crystal; symmetry; case; expt.; method; remark; result
CrOCl; Pmmn, no. 59; two-dimensional (2D) nanosheet, number of layers: 2; -; r²SCAN; -; "directional harmonic mean hole mass ⟨1/mh*⟩⁻¹ 0.856 m0; maximum local spin moment 2.909 μ_B"
ordered Ge1.5Sn1.5N4; C2, no. 5; -; -; PBE; -; mean separation ⟨d⟩ between tin and its 4 closest neighbors 2.058 Å
(110) cubic InN surface; -; 8.8 Å slab; -; PBEsol; -; "average nearest-neighbor distance 2.113 Å; distance between the top and bottom atomic planes of the slab 7.157 Å; shortest interatomic distance 2.057 Å"
ordered MoS1.5Te0.5; P3m1, no. 156; Sb atom occupying a Te lattice site (Sb_Te), 1/4 substitution; -; LDA; doubtful: it includes the strain energy of another functional's geometry; ΔE_sub 0.82 eV
(11-20) ordered InP0.5As0.5 surface; R3m, no. 160; 8.6 Å slab; -; r²SCAN; -; ionization energy 5.32 eV
GaAlNP; P3m1; (11-20) surface, 7.0 Å film; -; PBEsol; -; "average nearest-neighbor distance 2.019 Å; distance between the top and bottom atomic planes of the slab 6.397 Å; shortest interatomic distance 1.801 Å"
(110) tetragonal VLaO4 surface; -; 5.3 Å slab; -; LDA; doubtful: it includes the strain energy of another functional's geometry; γ_surf 0.85 J/m²
ZrHfAs3Se; Cmm2, no. 35; Si atom occupying an As lattice site (Si_As) (5-fold site), +3% biaxial strain in the (110) plane (indexed on the ordered cell), 1 in 12; -; PET-OMat-S (machine-learned potential); -; ΔE_sub 1.36 eV
PtS2; P-3m1; sheet, 1 layer; -; PBE+D3(BJ); -; effective mass of electrons 0.39 m0
ordered Zn0.75Cd0.25O; P-43m, no. 215; -; -; r²SCAN; -; effective mass of electrons 0.12 m0
Ni4LaNaSi2; P-6m2, no. 187; neutral vacant Ni site (Va_Ni) (site 2 of 2), 32-atom host supercell; -; PBEsol; -; near-Fermi-level density of states (DOS, window half-width ≈ 0.4 eV) 0.638 states/eV per atom
TiHfSrPbO6; Pmm2, no. 25; Ni atom occupying a Hf lattice site (Ni_Hf), 1/4 substitution; -; PBEsol; -; "calculated widest gap in the density of states around EF 1.409 eV; calculated E_LUMO − E_HOMO 0.320 eV"
CdI2-type CoO2; -; two-dimensional (2D) nanosheet, number of layers: 2; -; r2SCAN+D3(BJ); -; "near-Fermi-level density of states (DOS, window half-width ≈ 0.2 eV) 0.653 states/eV per atom; spin polarisation near the Fermi level -98.67 %; maximum local spin moment 0.719 μ_B"
(11-20) wurtzite HgTe surface; P63mc, no. 186; 11.5 Å slab; HgTe (F-43m): electron affinity = 5.5 eV; PBE; -; EA 4.30 eV
W2NbS6; -; neutral vacant S site (Va_S) (next to 2 Nb and 1 W) in a sheet, supercell size: 27 atoms, reference: pure elements; -; r²SCAN; -; E_f 3.16 eV
ordered GaSe0.75S0.25; P3m1, no. 156; N atom occupying a S lattice site (N_S), 1/4 substitution; -; PBE+D3(BJ); -; "calculated widest gap in the density of states around EF 0.670 eV; calculated E_LUMO − E_HOMO 0.000 eV"
ZnCdMgO3; P1, no. 1; N atom occupying an O lattice site (N_O) (next to 1 Cd and 3 Mg), 1/12 substitution; -; PBEsol; doubtful; maximum local spin moment 0.425 μ_B
SnSi2O6; C2, no. 5; neutral vacant O site (Va_O) (site 2 of 3), supercell size: 36 atoms, reference: pure elements; -; PBE+D3; -; E_f 5.05 eV
ZrSSe; P3m1, no. 156; two-dimensional (2D) nanosheet, number of layers: 3; -; rSCAN; doubtful; ionization energy 6.06 eV
BiSnSbTe4; R3m, no. 160; -; -; rVV10; -; cell volume per atom 34.8 A^3/atom
Fe2CoNi; P4/mmm; (110) surface, 6.1 Å film; -; WC; -; net spin moment 2.03 μ_B/atom
Li2ScAg2; C2/m; (110) surface, 3.5 Å film; -; PBEsol; -; near-Fermi-level density of states (DOS, window half-width ≈ 0.2 eV) 0.778 states/eV per atom
AlScCu2O4; P2/m, no. 10; -; -; HSE03; -; "calculated widest gap in the density of states around EF 3.179 eV; calculated E_LUMO − E_HOMO 3.179 eV"
HfRh3; Pm-3m; neutral Hf vacancy, 32-atom cell; -; PBE; -; near-Fermi-level density of states (DOS, window half-width ≈ 0.4 eV) 1.049 states/eV per atom
SnGeS2Se2; C2/m; sheet, 1 layer; -; r2SCAN+D3(BJ); -; ionization energy 6.11 eV
PtNiGeSi; Pmc21; (010) surface, 18.0 Å film; -; revPBE; -; near-Fermi-level density of states (DOS, window half-width ≈ 0.2 eV) 0.408 states/eV per atom
Ge3As4; I-43d; Ce substituting for Ge, 1 in 12; -; PBEsol; -; ΔE_sub -2.31 eV
(100) MgSiO3 surface; C2/m, no. 12; 18.9 Å slab; -; MACE-MPA-0 (machine-learned potential); -; γ_surf 0.20 J/m²
(11-20) AlInMgO4 surface; R3m, no. 160; 4.9 Å slab; -; SevenNet-l3i5 (machine-learned potential); -; γ_surf 1.20 J/m²
(110) RuGe surface; Pm-3m, no. 221; 12.9 Å slab; -; PBEsol; doubtful: it includes the strain energy of another functional's geometry; γ_surf 1.63 J/m²
BiVN2F2; Cmmm; -; -; LDA; -; net spin moment 0.16 μ_B/atom
NbTiHfN3; Imm2, no. 44; -; -; PBE; -; near-Fermi-level density of states (DOS, window half-width ≈ 0.2 eV) 0.349 states/eV per atom